{"compound": "TiSeS", "space_group": "#164", "method": "GFN1-xTB (tight binding)", "remark": "doubtful: it relaxed to a cell whose proportions differ from the given one's by over 8%", "electronic density of states near the Fermi level (within about 0.4 eV) [states/eV per atom]": 0.770}
{"compound": "Au5CuSn6", "space_group": "#148", "method": "DFT (r2SCAN)", "electronic density of states near the Fermi level (within about 0.4 eV) [states/eV per atom]": 0.328}
{"compound": "B2CTe", "space_group": "#160", "method": "DFT (LDA)", "electronic density of states near the Fermi level (within about 0.4 eV) [states/eV per atom]": 0.206}
{"compound": "HfMoCN", "space_group": "#156", "system": "N(C)^{0} defect, 36-atom cell", "method": "DFT (r2SCAN)", "electronic density of states near the Fermi level (within about 0.4 eV) [states/eV per atom]": 0.362}
{"compound": "WVS2Se2", "space_group": "P3m1", "method": "DFT (PBE)", "electronic density of states near the Fermi level (within about 0.4 eV) [states/eV per atom]": 0.263, "spin polarisation in the vicinity of the Fermi level [%]": -25.11, "maximum site-projected spin moment [Bohr magnetons]": 0.996}
{"compound": "RbCdHg3As3", "space_group": "Pmm2", "method": "DFT (PBE)", "electronic density of states near the Fermi level (within about 0.4 eV) [states/eV per atom]": 0.372}
{"compound": "TiWCu", "space_group": "#156", "system": "Cu(W)^{0} defect, 27-atom cell", "method": "RPBE", "electronic density of states near the Fermi level (within about 0.4 eV) [states/eV per atom]": 1.114}
{"compound": "Ba2FeTaO6", "space_group": "#123", "system": "N(O) defect (next to 1 Ta), 8.33% N", "method": "DFT (PBE)", "remark": "doubtful: the average over energy may be far from the value at the Fermi level itself, and can even change the other way", "electronic density of states near the Fermi level (within about 0.4 eV) [states/eV per atom]": 0.176, "spin polarisation in the vicinity of the Fermi level [%]": -19.42}